Calculated properties

Task: estimate the vdW-DF3-opt2 result for InGaTe (P3m1, no. 156) (+1% axial strain in the [0001] direction).
Answer: volume 28.0 Å³/atom

Task: estimate the HSE06 result for PdNi4Zn5 (P4/mmm, no. 123).
Answer: theoretical band gap Eg 0.00 eV